Formula	Space group	System	Method	Remark	Result
bare (110) face of molybdenum	-	hexanethiol adsorbed, 1.12 nm² surface unit cell, gas-phase pressure of 10 Pa	transition-state theory on r2SCAN+rVV10	-	log10 of the equilibrium fractional coverage by the intact molecule, ignoring reactions (250 °C) 0.0
displacement of H₂O from [InF₄(H₂O)₂]⁻ by F⁻ to form [InF₅(H₂O)]²⁻ in water	-	-	PBE0-D3(BJ)/SMD//B3LYP-D4 with no outer waters	the same calculation in ωB97M-V/SMD missed its lab check; the method's mean absolute error on like measurements is 8.8 log units	log10 of the binding constant at 25 °C 10.4
monoclinic GaInO₄Zn	P2/m	silicon-vacancy pair (Si_Ga–V_O), cation-ordered structure, O site coordinated by 1 Ga + 3 In, average distance 2.15 Å, total magnetic moment 1 μB for q = +2 and 0 μB for q = +1, metastable configuration for q = +1	DFT (r2SCAN)	one charge is never the lowest (negative U); the pair isn't bound at some charges; such values missed their lab check	relaxation energy (charge +2, from the geometry of charge +1) 0.77 eV; Huang Rhys factor (charge +2, from the geometry of charge +1) 37; effective phonon energy (charge +2, along the +2/+1 configuration coordinate) 15 meV; effective phonon energy (charge +1, along the +2/+1 configuration coordinate) 17 meV; emission width at 0 K (hole capture at charge +1) 0.42 eV
tetragonal HfO₂	P4₂/nmc	lanthanum at the hafnium position (La_Hf)	DFT (r2SCAN)	this charge state isn't settled	local moment on the La atom (charge -2, in its PAW sphere) 0.06 μB
LiNbO3	R3c	LiNbO3-type structure, in tension along [0001], other stresses relaxed	DFT-PBEsol	past the first instability in r2SCAN	true tensile stress (at 12.5% tensile strain) 21.0 GPa; true tensile stress (at 15% tensile strain) 23.6 GPa; true tensile stress (at 17.5% tensile strain) 25.3 GPa; true tensile stress (at 20% tensile strain) 25.8 GPa; true tensile stress (at 22.5% tensile strain) 25.5 GPa; true tensile stress (at 25% tensile strain) 25.1 GPa
an isolated pair of neutral Ar and Lu atoms	-	lowest electronic state found, classical scattering by the repulsive part of the potential, by centre-of-mass energy	scalar-relativistic Hartree-Fock	not checked against measurements	momentum-transfer cross section (at 100 eV) 4.48 Å²; momentum-transfer cross section (at 300 eV) 2.62 Å²; momentum-transfer cross section (at 1000 eV) 1.36 Å²; momentum-transfer cross section (at 3000 eV) 0.706 Å²
α-cristobalite SiO2(101) with 4.9 single silanols per nm²	-	surface O atom (bonded to Si, and to Hf of the adsorbate; 0.3 Å below the adsorbate-free surface's top heavy atom) beside the adsorbed product of the step O-Hf(NEtMe)3* + tBuOH → O-Hf(NEtMe)2(OtBu)* + HNEtMe (earlier: Hf(NEtMe)4 binds at O-H and loses NEtMe as HNEtMe), coverage 0.61 per nm²	HSE06 ΔSCF on r2SCAN+rVV10 geometries	its lab check passed, but had no case like this; the product may have lower forms	core-level O 1s binding energy (from the vacuum level of the adsorbate-free surface, calibrated to one measured line) 536.36 eV; core-level O 1s binding-energy shift (relative to the substrate's own line) -1.59 eV
bare (110) face of tungsten	-	reaction [CH3O3S]* + Mo(CO)6 → [CH3O3S]Mo(CO)5* + CO at a full inhibitor layer of methanesulfonic acid (bound by MeSO3H → CH3SO3* + ½ H2; 6.1 per nm²), less one molecule per cell,, 1.48 nm² surface unit cell, gas-phase pressure of 10 Pa	transition-state theory on optB88-vdW//r2SCAN+rVV10	not checked against measurements; with estimated vibrations	log10 of the net rate per site in s⁻¹, ignoring competing reactions (150 °C) -12.3; log10 of the net rate per site in s⁻¹, ignoring competing reactions (250 °C) -10.5; log10 of the net rate per site in s⁻¹, ignoring competing reactions (350 °C) -9.2
orthorhombic Mo₂Ni₆P₃	Pmmn	r²SCAN meta-GGA geometry, axes labelled b, c, a from longest to shortest	hybrid DFT (HSE06)	-	mean Fermi velocity 2.70 ×10⁵ m/s
hydroxylated m-ZrO₂(1̄11) surface (4.5 bridging OH/nm²)	-	(1-ethyl-1,4-cyclohexadiene)(ethylbenzene)ruthenium adsorbed, 1.33 nm² surface unit cell, gas-phase pressure of 10 Pa	transition-state theory on r2SCAN+rVV10	not checked against measurements	log10 of the equilibrium fractional coverage by the intact molecule, ignoring reactions (250 °C) -4.3
Si(GeH₃)(OH)₂-H + H2O (aqueous Si-H cleavage, SiGe cluster model)	-	neat H₂O, associative path, 3 added explicit H₂O	LC-ωPBE-D3(BJ)/SMD//B3LYP-D4	this method missed its lab check; the change with temperature is unreliable	log10 of the Eyring rate per bond in s⁻¹ (80 °C, in pure water) -3.5; log10 of the Eyring rate per bond in s⁻¹ (160 °C, in pure water) -2.1
zinc-blende GeSi	-	native germanium interstitial (Geᵢ), an ordered alloy, charge +1, spin 1/2, about Cs symmetry, nucleus: Si with 4 Ge at 2.42 to 2.44 Å, 2.84 Å from the atom with the most spin	hybrid DFT (HSE06)	this charge is never the stable one; the isotropic part lacks core polarization	principal ²⁹Si hyperfine value (smallest in size) -58.4 MHz; principal ²⁹Si hyperfine value (middle in size) -60.1 MHz; principal ²⁹Si hyperfine value (largest in size) -60.2 MHz